Calculated properties

Compound; Symmetry; Case; Theory; Remark; Result
HfSnGe4Si2O16; Cm; -; DFT-LDA; doubtful: it includes the strain energy of another functional's geometry; formation energy from the elements -2.44 eV atom⁻¹
Al2NP; P3m1; -; HSE06 hybrid DFT; -; computed band gap 0.22 eV
Mg4SSeTe2; Pm; Br_Se defect, 1 in 4; PBE+D3(BJ); doubtful: it includes the strain energy of another functional's geometry; ΔE_sub 1.31 eV
LiCaMg2; P4/mmm; -; DFT (PBEsol); -; "⟨v_F⟩ 5.412 10⁵ m/s; G_H 18.72 GPa; Hill Young's modulus E_H 45.48 GPa; elastic constant C11 40.81 GPa; elastic constant C12 15.49 GPa; elastic constant C13 21.42 GPa"